1. TiAl3-type InPd3, Ca_Pd (site 2 of 2), 1 in 24: HSE06 density of states within about 0.4 eV of the Fermi level 0.271 states/eV per atom
2. NaICl2 [P6_3/mmc, #194]: PBEsol volume 31.9 Å³ per atom
3. BaO2F [R3m, #160], F_i⁰, 32-atom cell, from the pure elements: SevenNet-0 (machine-learned potential) formation energy -2.28 eV
4. MgCd3Hg2Te6 [P1], P substituting for Te (site 1 of 6), 1 in 12: r2SCAN substitution energy 1.71 eV